First-principles data

compound & method & remark & segregation energy from the Au lattice interior, most stable bulk site as reference (negative = stable segregation) [eV] \\
\hline
GB diffusion of C in fcc Au, Σ9 (221)[1-10] symmetric tilt boundary & DFT-r2SCAN & this method missed its lab check & -0.58 \\